compound & space group & system & functional & remark & result \\
\hline
zinc blende AlN co-doped with 8.33% Sr and 8.33% Si on the cation sites & - & 0 GPa, Al40Sr4Si4N48 quasirandom supercell, single configuration & HSE06 on r²SCAN+rVV10 geometries & not checked against measurements & ΔE_VBM with respect to the wurtzite phase (aligned at anion sites) 0.25 eV; E_CBM − E_CBM(wurtzite), aligned at the anions -0.55 eV \\
4H-carborundum & P6_3mc & Re_Si defect, charge-state-specific ground-state geometry & DFT-HSE06 & not checked against measurements & formation energy relative to the unstrained crystal at -1.5% hydrostatic volume strain, charge +1, Fermi energy at the valence band edge 132 meV; formation energy relative to the unstrained crystal at +1.5% hydrostatic volume strain, charge +1, Fermi energy at the valence band edge -127 meV; change in defect formation energy at -2% biaxial strain in the (001) plane for charge state +1, with the Fermi level at the VBM 441 meV; change in defect formation energy at +2% biaxial strain in the (001) plane for charge state +1, with the Fermi level at the VBM -269 meV; change in defect formation energy at -1% strain under uniaxial stress along [100] for charge state +1, most favorable orientation, Fermi level at the VBM 137 meV; change in defect formation energy at +1% strain under uniaxial stress along [100] for charge state +1, most favorable orientation, Fermi level at the VBM -38 meV \\
F on Se's site in free-standing monolayer SnSe (puckered) & - & - & r²SCAN+rVV10 & an unsure charge correction; such values missed their lab check & (2-/-) level relative to the valence band maximum 1.55 eV; (2-/-) level's depth below the conduction band minimum -0.16 eV; ε(-1/-2) vs. vacuum -3.10 eV \\
interstitial Fe in amorphous Al2O3 & - & midgap Fermi level & PBEsol on r²SCAN geometries & not checked against measurements; a learned potential made the glass & q of the most stable charge state 2 e \\
the reaction HCOOH* → HCOO* + H* on Rh(111) precovered with 1.9 (MeCp) per nm² & - & 1.57 nm² cell & r²SCAN+rVV10//rev-vdW-DF2 & the same calculation in rev-vdW-DF2 missed its lab check on clean surfaces' barriers; the slab's lower magnetic state isn't used; the clean surface's cell may differ in width & transition-state energy relative to that on the clean surface, both referenced to the gas phase -0.09 eV \\
polar Pca2₁ phase of HfO2 with 6.25 cat.% Sc and compensating vacancies on 1.56% of O sites & - & (111) film, in-plane biaxial strain +2%, a single quasi-random Hf30Sc2O63 configuration, best (lowest) unconstrained path found for reversing P in 32 f.u. & HSE06 on r²SCAN+rVV10 geometries & not checked against measurements; the path passes a structure below both polar states & energy barrier for polarization reversal 29.2 meV per formula unit \\
substrate-free HfO2 film 8 cation layers thick, cut parallel to the (100) plane of the tetragonal P42/nmc crystal & - & indexed with a = 3.6 Å, b = 3.6 Å, c = 5.2 Å, 1 × (O → 2 F) per 37 Å² surface cell on each side & r²SCAN+rVV10 & not checked against measurements; it may have no barrier to the lower form; only metastable & average bond distance in metal layer 1 counting inward from the surface (mean of top and bottom) 2.068 Å; average bond distance in metal layer 2 counting inward from the surface (mean of top and bottom) 2.148 Å; average bond distance in metal layer 3 counting inward from the surface (mean of top and bottom) 2.137 Å; average bond distance in metal layer 4 counting inward from the surface (mean of top and bottom) 2.146 Å \\
bare WC(0001), ending in W & - & ordered monolayer of the carboxylic acid C5H10O2 (R-COOH → RCOO* + ½ H2, R = butyl) & BEEF-vdW on rev-vdW-DF2 geometries & not checked against measurements; a small difference, which magnifies errors; at one density or more, a carboxylate has bent over, and binds through its carbon too & energy change per molecule added on taking the packing density from 3.90 to 4.55 per nm² (negative if energy is released) -0.9 eV; energy change per molecule added on taking the packing density from 4.55 to 5.47 per nm² (negative if energy is released) -2.5 eV \\
amorphous-phase GeSe2 & - & reaction Se-Se + H2 → Se-H + H-Se of one molecule with one Se-Se bond, at one 2.41 Å bond picked for a low transition state, with the attacked Se bonded to 1 Ge and 1 Se, and the leaving Se to 1 Se and 1 Ge at an angle of 96° to the bond & r²SCAN+rVV10 & not checked against measurements; a learned potential made the glass & energy of the pre-reaction complex relative to the gas-phase molecule and the bare glass 0.14 eV \\
K on Zr's site in amorphous Ru50Zr50 & - & mean over sites & PBEsol on r²SCAN geometries & not checked against measurements; a learned potential made the glass; only 1 site gave a value & E_f of the substitutional defect relative to bulk K and bulk Zr 4.46 eV \\
non-crystalline In-Zn oxide of metal composition In:Zn = 2:1 & - & O atom (bonded to 2 In and 2 Zn at 1.89 to 2.21 Å), melt-quench model no. 4, without defects & DFT-r2SCAN & such values missed their lab check; a learned potential made the glass & ¹⁷O quadrupolar coupling constant C_Q -2.03 MHz; quadrupole asymmetry parameter η 0.73 \\
α-aluminum(III) oxide & R-3c & Ga_Al–O_i, charge +1, spin 1/2, about C1 symmetry, nucleus: Al with 6 O at 1.80 to 2.03 Å, 2.77 Å from the atom with the most spin & DD-PBE0 on HSE06 geometries & - & e²qQ/h of ²⁷Al 4.80 MHz; spin-up minus spin-down electron count in the atom's Voronoi cell 0.001 electrons \\